{"compound": "amorphous ternary oxide containing indium and gallium in a mole ratio of 1 to 5", "system": "Ga atom (bonded to 4 O; 3.35 Å from the defect) at an O vacancy holding one H (charge -1; as H on metal; the missing O was bonded to 1 In and 2 Ga; nearest metals Ga at 1.4 Å, Ga at 1.6 Å, In at 2.4 Å, Ga at 2.8 Å and Ga at 3.4 Å)", "method": "r2SCAN meta-GGA", "remark": "such values missed their lab check; a learned potential made the glass; metals trap two of the electrons, and in HSE06 such forms are almost never as stable as charge +1", "C_Q(⁷¹Ga) [MHz]": -14.3, "asymmetry parameter of the nuclear quadrupole interaction": 0.48}
{"compound": "amorphous In-Ga-Zn-O (In:Ga:Zn = 2:3:1)", "system": "Ga atom (bonded to 5 O at 1.89 to 2.13 Å), pristine structure from quench run 4", "method": "r2SCAN with semicore states", "remark": "such values missed their lab check; a learned potential made the glass", "C_Q(⁷¹Ga) [MHz]": -11.8}
{"compound": "amorphous ternary oxide containing gallium and zinc in a mole ratio of 1 to 1", "system": "Ga atom (bonded to 4 O; 3.59 Å from the defect) at interstitial H (charge -1; as a hydroxyl; nearest metals Ga at 2.5 Å, Zn at 2.6 Å, Zn at 2.7 Å, Ga at 2.7 Å and Ga at 3.6 Å)", "method": "HSE06 on r2SCAN geometries", "remark": "such values missed their lab check; a learned potential made the glass; metals trap two of the electrons; includes a lasting rearrangement of the glass", "C_Q(⁷¹Ga) [MHz]": -17.1}
{"compound": "amorphous In-Ga-Zn-O (In:Ga:Zn = 3:2:1)", "system": "Ga atom (neighbours O at 1.84, 1.85 and 1.93 Å; H at 1.57 Å; nearest metal In at 2.98 Å; 1.57 Å from the defect) at an O vacancy holding one H (charge +1; as H on metal; the missing O was bonded to 1 In and 2 Ga; nearest metals Ga at 1.7 Å, Ga at 2.1 Å, In at 2.5 Å, Ga at 3.0 Å and Zn at 3.6 Å)", "method": "LAK on r2SCAN geometries", "remark": "such values missed their lab check; a learned potential made the glass", "C_Q(⁷¹Ga) [MHz]": 24.4, "asymmetry parameter of the nuclear quadrupole interaction": 0.15}
{"compound": "amorphous Ga-Zn oxide (Ga:Zn = 2:1)", "system": "Ga atom (bonded to 4 O; 3.57 Å from the defect) at an O vacancy holding two H (charge +2; as one H on metal and a hydroxyl; the missing O was bonded to 2 Ga and 1 Zn; nearest metals Ga at 1.7 Å, Zn at 2.0 Å, Ga at 2.5 Å, Zn at 2.9 Å and Ga at 3.1 Å)", "method": "r2SCAN meta-GGA", "remark": "such values missed their lab check; a learned potential made the glass; includes a lasting rearrangement of the glass", "C_Q(⁷¹Ga) [MHz]": 9.6, "asymmetry parameter of the nuclear quadrupole interaction": 0.46}
{"compound": "amorphous In-Ga-Zn oxide (In:Ga:Zn = 1:2:1)", "system": "Ga atom (bonded to 6 O; 3.44 Å from the defect) at an O vacancy holding two H (charge 0; as two H on metals; the missing O was bonded to 2 Ga and 1 Zn; nearest metals Zn at 1.7 Å, Ga at 1.9 Å, Ga at 2.1 Å, Ga at 3.1 Å and Zn at 3.3 Å)", "method": "HSE06 on r2SCAN geometries", "remark": "such values missed their lab check; a learned potential made the glass", "C_Q(⁷¹Ga) [MHz]": -10.7}
{"compound": "amorphous Ga-Zn oxide (Ga:Zn = 5:1)", "system": "Ga atom (bonded to 4 O at 1.82 to 1.89 Å), defect-free, quenched sample 4", "method": "r2SCAN with semicore states", "remark": "such values missed their lab check; a learned potential made the glass", "C_Q(⁷¹Ga) [MHz]": -15.6}
{"compound": "amorphous In-Ga-Zn-O (In:Ga:Zn = 1:4:1)", "system": "Ga atom (bonded to 4 O; 3.72 Å from the defect) at an O vacancy (charge 0; the missing O was bonded to 1 In, 2 Ga and 1 Zn; nearest metals Ga at 1.5 Å, Zn at 1.8 Å, In at 2.3 Å, Ga at 2.8 Å and Zn at 3.1 Å)", "method": "HSE06 on r2SCAN geometries", "remark": "such values missed their lab check; a learned potential made the glass", "C_Q(⁷¹Ga) [MHz]": 5.3}
{"compound": "amorphous ternary oxide containing gallium and zinc in a mole ratio of 1 to 2", "system": "Ga atom (bonded to 4 O; 3.36 Å from the defect) at an O vacancy (charge +2; the missing O was bonded to 2 Ga and 1 Zn; nearest metals Zn at 2.8 Å, Ga at 2.9 Å, Ga at 3.0 Å, Zn at 3.0 Å and Ga at 3.3 Å)", "method": "HSE06 on r2SCAN geometries", "remark": "such values missed their lab check; a learned potential made the glass; includes a lasting rearrangement of the glass", "C_Q(⁷¹Ga) [MHz]": -23.3}
{"compound": "amorphous In-Ga oxide (In:Ga = 1:1)", "system": "Ga atom (neighbours O at 1.81, 1.88 and 1.97 Å; H at 1.56 Å; nearest metal Ga at 2.77 Å; 1.56 Å from the defect) at an O vacancy holding one H (charge -1; as H on metal; the missing O was bonded to 1 In and 2 Ga; nearest metals Ga at 2.0 Å, Ga at 2.2 Å, In at 2.3 Å, In at 2.8 Å and In at 3.5 Å)", "method": "LAK on r2SCAN geometries", "remark": "such values missed their lab check; a learned potential made the glass; metals trap two of the electrons, and in HSE06 such forms are almost never as stable as charge +1; includes a lasting rearrangement of the glass", "C_Q(⁷¹Ga) [MHz]": 33.8, "asymmetry parameter of the nuclear quadrupole interaction": 0.60}
{"compound": "glassy Ga2O3", "system": "Ga atom (bonded to 6 O; 3.53 Å from the defect) at an O vacancy holding one H (charge +1; as H on metal; the missing O was bonded to 3 Ga; nearest metals Ga at 1.6 Å, Ga at 2.8 Å, Ga at 3.0 Å, Ga at 3.1 Å and Ga at 3.3 Å)", "method": "HSE06 on r2SCAN geometries", "remark": "such values missed their lab check; a learned potential made the glass", "C_Q(⁷¹Ga) [MHz]": -22.9}
{"compound": "amorphous In-Ga-Zn-O (In:Ga:Zn = 1:3:2)", "system": "Ga atom (neighbours O at 1.84, 1.87, 1.89 and 2.09 Å; H at 1.77 Å; nearest metal Zn at 2.93 Å; 1.77 Å from the defect) at interstitial H (charge -1; as H on metal; nearest metals Ga at 1.8 Å, In at 1.9 Å, Ga at 3.1 Å, Ga at 3.3 Å and Ga at 3.3 Å)", "method": "r2SCAN meta-GGA", "remark": "such values missed their lab check; a learned potential made the glass; usually not the lowest form at this charge; includes a lasting rearrangement of the glass", "C_Q(⁷¹Ga) [MHz]": -18.2, "asymmetry parameter of the nuclear quadrupole interaction": 0.42}
{"compound": "amorphous ternary oxide containing indium and gallium in a mole ratio of 1 to 2", "system": "Ga atom (bonded to 5 O at 1.86 to 2.16 Å), pristine structure from quench run 3", "method": "LAK on r2SCAN geometries", "remark": "such values missed their lab check; a learned potential made the glass", "C_Q(⁷¹Ga) [MHz]": 12.9}
{"compound": "amorphous In-Ga-Zn-O (In:Ga:Zn = 5:1:3)", "system": "Ga atom (bonded to 4 O; 2.92 Å from the defect) at interstitial H (charge -1; as H on metal; nearest metals Zn at 1.7 Å, In at 1.9 Å, Zn at 2.5 Å, Ga at 2.9 Å and In at 3.2 Å)", "method": "HSE06 on r2SCAN geometries", "remark": "such values missed their lab check; a learned potential made the glass; usually not the lowest form at this charge", "C_Q(⁷¹Ga) [MHz]": 9.9}
{"compound": "amorphous Ga-Zn oxide (Ga:Zn = 1:5)", "system": "Ga atom (bonded to 4 O; 2.72 Å from the defect) at an O vacancy (charge +2; the missing O was bonded to 1 Ga and 2 Zn; nearest metals Zn at 2.2 Å, Zn at 2.3 Å, Ga at 2.7 Å, Ga at 3.1 Å and Zn at 3.3 Å)", "method": "HSE06 on r2SCAN geometries", "remark": "such values missed their lab check; a learned potential made the glass; includes a lasting rearrangement of the glass", "C_Q(⁷¹Ga) [MHz]": 18.7}
{"compound": "amorphous In-Ga-Zn oxide (In:Ga:Zn = 10:1:1)", "system": "Ga atom (with a share of the trapped electrons; neighbours O at 1.89, 1.94, 1.98 and 2.06 Å; nearest metal In at 2.71 Å; 2.72 Å from the defect) at an O vacancy holding one H (charge -1; as H on metal; the missing O was bonded to 4 In; nearest metals In at 2.0 Å, In at 2.5 Å, In at 2.5 Å, Ga at 2.7 Å and In at 3.2 Å)", "method": "r2SCAN meta-GGA", "remark": "such values missed their lab check; a learned potential made the glass; it may ionize in a larger cell; metals trap two of the electrons, and in HSE06 such forms are almost never as stable as charge +1; includes a lasting rearrangement of the glass", "C_Q(⁷¹Ga) [MHz]": 15.3, "asymmetry parameter of the nuclear quadrupole interaction": 0.36}
{"compound": "amorphous In-Ga-Zn-O (In:Ga:Zn = 1:1:4)", "system": "Ga atom (bonded to 4 O at 1.85 to 1.87 Å), pristine structure from quench run 6", "method": "LAK on r2SCAN geometries", "remark": "such values missed their lab check; a learned potential made the glass", "C_Q(⁷¹Ga) [MHz]": -9.7}
{"compound": "reduced-density amorphous InGaZnO4 (ρ = 5.53 g cm⁻³)", "system": "Ga atom (bonded to 4 O; 3.18 Å from the defect) at an O vacancy (charge +2; the missing O was bonded to 1 In, 1 Ga and 2 Zn; nearest metals Zn at 1.5 Å, Ga at 2.3 Å, In at 2.4 Å, Ga at 3.2 Å and Zn at 3.3 Å)", "method": "HSE06 on r2SCAN geometries", "remark": "such values missed their lab check; a learned potential made the glass", "C_Q(⁷¹Ga) [MHz]": -13.3}
{"compound": "amorphous In-Ga-Zn oxide (In:Ga:Zn = 2:1:1)", "system": "Ga atom (bonded to 4 O; 3.32 Å from the defect) at an O vacancy with one H 3.7 Å away (charge -1; as H on metal; the missing O was bonded to 1 In, 1 Ga and 1 Zn; the metals nearest to the vacant site are In at 2.2 Å, In at 2.6 Å, Ga at 3.3 Å, Zn at 3.6 Å and Ga at 3.8 Å)", "method": "HSE06 on r2SCAN geometries", "remark": "such values missed their lab check; a learned potential made the glass; it may ionize in a larger cell; metals trap two of the electrons, and in HSE06 such forms are almost never as stable as charge +1; includes a lasting rearrangement of the glass", "C_Q(⁷¹Ga) [MHz]": -20.5}
{"compound": "amorphous In-Ga-Zn-O (In:Ga:Zn = 4:1:1)", "system": "Ga atom (neighbours O at 1.80, 1.85 and 1.89 Å; H at 1.64 Å; nearest metal In at 3.36 Å; 1.64 Å from the defect) at interstitial H (charge -1; as H on metal; nearest metals Ga at 1.6 Å, In at 2.0 Å, In at 3.1 Å, In at 3.3 Å and In at 3.4 Å)", "method": "HSE06 on r2SCAN geometries", "remark": "such values missed their lab check; a learned potential made the glass; usually not the lowest form at this charge; includes a lasting rearrangement of the glass; the sign means little, as η is near 1", "C_Q(⁷¹Ga) [MHz]": 12.6, "asymmetry parameter of the nuclear quadrupole interaction": 0.97}
{"compound": "amorphous In-Ga-Zn-O (In:Ga:Zn = 1:3:6)", "system": "Ga atom (bonded to 5 O; 3.46 Å from the defect) at an O vacancy holding one H (charge +1; as H on metal; the missing O was bonded to 1 In, 1 Ga and 2 Zn; nearest metals Zn at 1.9 Å, Zn at 2.0 Å, Ga at 2.4 Å, In at 2.4 Å and Zn at 2.9 Å)", "method": "HSE06 on r2SCAN geometries", "remark": "such values missed their lab check; a learned potential made the glass", "C_Q(⁷¹Ga) [MHz]": -27.5}